{"compound": "fluorinated bixbyite In2O3(111) slab with 3.4 bridge-site F atoms per nm² of surface", "system": "surface O atom (bonded to H and 3 In; 0.9 Å below the adsorbate-free surface's top heavy atom) beside reacted hexafluoroacetylacetone (enol) (split into C5HF6O2 (on In) and H (on O)), surface concentration Γ = 0.56 nm⁻²", "method": "PBEsol ΔSCF on r2SCAN+rVV10 geometries", "remark": "its lab check passed, but had no case like this; other products may be lower", "O 1s core-level binding energy (CLBE, from the surface's pre-adsorption vacuum level, aligned to one measured peak) [eV]": 537.82, "O 1s core-level shift with respect to the substrate line [eV]": 2.24}
{"compound": "zero-bias junction of FE Hf0.5Zr0.5O2(001) (Pca2_1) with Ta-terminated TaN(111) on both sides", "system": "film: 8 cation layers of ordered alloy, electrodes: rock-salt TaN strained to film, model: abrupt and single-domain, P reference: cubic fluorite, top interface: 1/2 F added per outermost cation, P direction: away from top", "method": "r2SCAN+rVV10", "remark": "not checked against measurements", "bulk-averaged out-of-plane polar cation–anion offset Δz_bulk [Å]": 0.29}
{"compound": "shorted metal-ferroelectric-metal structure of Pca2_1 HfO2(111) with Ru(0001) as top and bottom electrodes", "system": "6 cation planes thick, hcp Ru strained to fit the film, abrupt single-domain model, polarization counted from cubic fluorite, polarized from bottom to top, with one O vacancy just under cation plane 2 from the bottom (by its place in the cubic fluorite), on a site that is threefold in the bulk, one per 45 Å², neutral cell", "method": "r2SCAN+rVV10", "remark": "not checked against measurements; the defect may be spread over several sites", "number of electrons donated by the defect to the bottom electrode's own atoms (Bader analysis)": 0.86, "number of electrons accepted from the defect by the atoms of the top electrode itself, from Bader charge analysis": 0.02}
{"compound": "cubic Sc2O3", "system": "Sc vacancy (V_Sc), at the Sc site with 6 O neighbors (average distance 2.12 Å), spin moment 1 μB in the -2 charge state and 0 μB in the -3 charge state", "method": "r²SCAN", "remark": "one charge is never the lowest (negative U); such energies were too low in their lab check", "E_em for electron capture at q = -2 (vertical, if radiative) [eV]": 2.60, "vertical photoionization energy for hole emission from charge state -2 [eV]": 1.84}
{"compound": "β-Ga2O3", "space_group": "C2/m", "system": "Al on Ga's site next to Zn on Ga's site, charge 0, spin 1/2, on the Ga site with 4 O at a mean 1.84 Å and the Ga site with 6 O at a mean 2.00 Å, about C1 symmetry, nucleus: Ga with 4 O at 1.83 to 1.87 Å, 3.26 Å from the atom with the most spin", "method": "PBEsol on HSE06 geometries", "remark": "the isotropic part lacks core polarization", "Fermi contact term for ⁶⁹Ga [MHz]": -25.4, "axial hyperfine coupling constant b of ⁶⁹Ga (with A∥ = a + 2b) [MHz]": 0.81}
{"compound": "the reaction AlHCl* → AlH* + Cl* on Al/Cu-terminated η2-CuAl(001) (axes b < c < a)", "method": "r2SCAN+rVV10//rev-vdW-DF2", "remark": "the same calculation in rev-vdW-DF2 missed its lab check; the saddle has no imaginary mode on a rigid slab", "reaction barrier measured from the adsorbed reactant [eV]": 0.42}
{"compound": "O-site N near the a-Al2O3/a-InGaZnO4 interface", "system": "0.6 Å from interface 2 in a-InGaZnO4, coordinated by 1 Al, 1 Ga and 1 In", "method": "HSE06", "remark": "one site in one model", "total spin magnetization in charge state 0 [μ_B]": 1, "shortest bond length of the N atom, to Al, charge state 0 [Å]": 1.827, "intrinsic atomic orbital charge, N atom, q = 0 [e]": -0.70, "maximum on-site spin moment from Hirshfeld partitioning, on N, charge state 0 [μ_B]": 0.75}
{"compound": "amorphous gallium zinc oxide with an atomic Ga:Zn ratio of 2:1", "system": "O atom (neighbours Ga at 1.83 Å (which has 4 O), Ga at 1.86 Å (4 O), Zn at 1.89 Å (4 O)), defect-free quenched configuration #5", "method": "r²SCAN", "remark": "not checked against measurements; a learned potential made the glass", "initial-state O 1s core-level shift (CLS) from the mean O binding energy in the defect-free film [eV]": 0.03}
{"compound": "am-HfO2 with a surface OH concentration of 6.7 per nm²", "system": "surface Hf atom (bonded to 6 O, and to O of the adsorbate; 3.1 Å below the adsorbate-free surface's top heavy atom) beside reacted BuPO3H2 (split into C4H10O3P (on Hf) and H (on O)), surface concentration Γ = 0.42 nm⁻²", "method": "r2SCAN ΔSCF on r2SCAN+rVV10 geometries", "remark": "its lab check passed, but had no case like this; one small patch, and a learned potential made the glass; its calibration, in a metal, may not carry over; other products may be lower; less sure for a transition metal in a compound", "Hf 4f7/2 core-level binding energy (CLBE, from the surface's pre-adsorption vacuum level, aligned to one measured peak) [eV]": 21.03}
{"compound": "hexagonal Ti2AlC", "space_group": "P63/mmc", "system": "one He atom captured by the Ti monovacancy, He coordinated by 3 Ti, one Al displaced from its lattice site onto the Ti sublattice", "method": "r²SCAN", "He vibrational energy ħω (lowest of three modes, frozen host lattice) [meV]": 31, "second-lowest of the three local vibrational mode energies of He (host atoms fixed) [meV]": 34, "highest of the three localised-mode energies of helium (frozen host) [meV]": 45}
{"compound": "monoclinic InGaZnO4", "space_group": "P2/m", "system": "Re-on-Ga substitution (Re_Ga), Ga and Zn ordered in rows, charge +2, spin 1, about Cs symmetry, nucleus: O with 1 Re at 1.81 Å and 2 Zn at 2.08 Å, 1.81 Å from the atom with the most spin", "method": "PBEsol on HSE06 geometries", "¹⁷O isotropic hyperfine coupling constant [MHz]": -1.58, "A_dip(¹⁷O) (A∥ = A_iso + 2A_dip) [MHz]": -9.91, "¹⁷O nuclear quadrupole coupling e²Qq/h [MHz]": 5.28, "Voronoi spin population of the atom [electrons]": 0.121}
{"compound": "tetragonal Ta4N5", "space_group": "I4/m", "system": "Ni-on-Ta substitution (Ni_Ta), chemical potentials bounded by the elemental phases or spontaneous vacancy formation, competing compounds not considered", "method": "r²SCAN", "remark": "not checked against measurements", "defect formation energy of dissolved Ni, Ta-rich chemical potentials, bulk Ni reference [eV]": 3.01, "defect formation energy of dissolved Ni, N-rich chemical potentials, bulk Ni reference [eV]": 1.05}
{"compound": "β-Si3N4(0001) with 6.0 NH2 and 6.0 NH per nm²", "system": "C atom (in C4H12N2Sb; bonded to 3 H and N; one of 4 alike) of the adsorbed product of the step N-H* + Sb(NMe2)3 → N-Sb(NMe2)2* + HNMe2, coverage 0.67 per nm²", "method": "PBEsol ΔSCF on r2SCAN+rVV10 geometries", "remark": "not checked against measurements; the product may have lower forms; less sure, as electrons probably drifted into a level that the hole pulls down", "core-level C 1s binding-energy shift (relative to C bonded to 3 H and N in gaseous Sb(NMe2)3) [eV]": -1.17}
{"compound": "Sb/Rh(110) (single adatom)", "method": "r2SCAN+rVV10", "remark": "this method missed its lab check on barriers; the slab's magnetism may be an artefact", "surface migration energy by the hopping mechanism, easiest direction [eV]": 0.548, "hopping barrier in the direction with the second-lowest diffusion barrier [eV]": 1.439, "energy barrier for the exchange mechanism with a surface atom [eV]": 1.074}
{"compound": "bare 4H-SiC(11-20)", "system": "surface Si atom (bonded to 3 C, and to Cl of the adsorbate; 0.2 Å below the adsorbate-free surface's top heavy atom; one of 2 alike) beside reacted SiCl4 (split into Cl3Si (on C and Si) and Cl (on Si)), surface concentration Γ = 0.93 nm⁻²", "method": "r2SCAN on r2SCAN+rVV10 geometries", "remark": "other products may be lower", "ground-state Bader charge of Si [e]": 2.74, "q_Bader(Si) with the core hole (hole charge included) [e]": 1.95, "difference between the highest and lowest initial-state Si 2p3/2 shifts of like atoms [eV]": 0.22}
{"compound": "sublimation Hf2(C7H17N2O)2(OiPr)6(s) → Hf2(C7H17N2O)2(OiPr)6(g) (C7H17N2O has SMILES CN(C)CC([O-])CN(C)C)", "system": "hypothetical C2/c molecular crystal with the packing of its Zr counterpart, primitive cell with Z = 4, disorder represented by an ordered model", "method": "r2SCAN-D4//rev-vdW-DF2", "remark": "the same calculation in rev-vdW-DF2 missed its lab check on differences between like compounds", "magnitude of the static lattice energy (vibrations neglected) [kJ mol⁻¹]": 162.9, "enthalpy of sublimation at 298 K, estimated as the static sublimation energy minus 2RT [kJ mol⁻¹]": 157.9, "D4 term of the sublimation energy excluding zero-point and thermal effects [kJ mol⁻¹]": 117.0}
{"compound": "isolated Ag adatom on Au(111) at an A step (square microfacet)", "method": "GGA-PBEsol", "remark": "the same calculation in r2SCAN+rVV10 missed its lab check on barriers", "activation energy for adatom hopping on the upper terrace [eV]": 0.110, "hopping activation energy along the base of the step [eV]": 0.419, "energy barrier for an adatom at the upper step edge to hop down to the lower terrace [eV]": 0.341, "ES barrier for descent by hopping, E_saddle(step) − E_saddle(terrace) [eV]": 0.173, "activation energy for step descent via the exchange mechanism, starting at the upper edge [eV]": 0.354, "Ehrlich-Schwoebel (ES) barrier, exchange mechanism, as descent saddle minus terrace saddle [eV]": 0.186}
{"compound": "scandium and vanadium co-doped Hf0.5Zr0.5O2, monoclinic P21/c polymorph, 9.38% and 9.38% of cation sites respectively", "system": "zero stress, one Hf13Zr13Sc3V3O64 special quasirandom structure (SQS)", "method": "HSE06", "remark": "not checked against measurements", "calculated band-gap energy (counting any defect levels) [eV]": 3.62}
{"compound": "bare Ge(100) in the p(2×2) buckled-dimer reconstruction", "system": "surface Ge atom (bonded to 3 Ge, and to Cl of the adsorbate; 0.5 Å below the adsorbate-free surface's top heavy atom) beside the adsorbed product of the step SiCl3* → SiCl2* + Cl* (earlier: Si2Cl6 dissociates at its bond to SiCl3; SiCl3 = trichlorosilyl), surface concentration Γ = 0.78 nm⁻²", "method": "r2SCAN ΔSCF on r2SCAN+rVV10 geometries", "remark": "its lab check passed, but had no case like this; a 3p hole stands in for the 3d one; the product may have lower forms", "Ge 3d5/2 core-level binding energy (CLBE, from the surface's pre-adsorption vacuum level, aligned to one measured peak) [eV]": 34.28, "Ge 3d5/2 core-level shift with respect to the substrate line [eV]": 0.48, "Ge 3d5/2 core-level shift excluding final-state screening, relative to the same line of the substrate [eV]": 0.29, "final-state contribution to the Ge 3d5/2 core-level shift relative to the substrate peak [eV]": 0.19}
{"compound": "isolated W adatom on 2 ML of pseudomorphic Pd on Mo(110)", "method": "RPBE", "remark": "not checked against measurements; the adatom is metastable, as it's lower once it enters or rearranges the surface; it may sink or react before it hops; the adatom is partly embedded, or the surface buckles under it; the added element's arrangement is assumed", "surface migration energy by the hopping mechanism, easiest direction [eV]": 0.556}
{"compound": "Ga DB (N_3 back-bonds) with added O, Si3N4 on polar Al0.25Ga0.75N, near-interface", "system": "0.6 Å deep in Al0.25Ga0.75N, measured from interface 1, its cation face (0001) adjoining Si3N4", "method": "r²SCAN", "remark": "one site in one model; the defect moves or rebonds away from this site; the site was built around H, so may be tight; a lower structure may be missing; the passivant also bonds to other atoms; not checked against measurements", "binding energy with respect to atomic O (positive = exothermic binding), q = -1 → -1 [eV]": 7.36, "E_b vs. free O atom (E_F = E_c of Al0.25Ga0.75N, > 0 if bound) [eV]": 7.36}
{"compound": "reaction Al(CH3)2ClF* + RuF4* → Ru(CH3)F4* + Al(CH3)ClF* on the Al/Ru-terminated RuAl(110) surface", "method": "RPBE//rev-vdW-DF2", "remark": "this method puts whole depositions too far uphill; an adsorbate has partly split", "ΔE_rxn (species adsorbed separately) [eV]": -0.40}
{"compound": "alpha-quartz GeO2", "system": "P-on-Ge substitution (P_Ge), net magnetization 1 μB (q = 0), 0 μB (q = -1)", "method": "HSE06", "remark": "one charge is never the lowest (negative U)", "(0/−) charge transition level above the VBM [eV]": 4.25, "(0/−) charge transition level below the CBM [eV]": 1.33}
{"compound": "*CH3CH(CH3)NH2 → *CH3CH(CH3)NH + *H on Ni2Al3(10-11) (Al-terminated)", "method": "rev-vdW-DF2", "remark": "not checked against measurements", "ΔE_rxn (species adsorbed separately) [eV]": -0.93}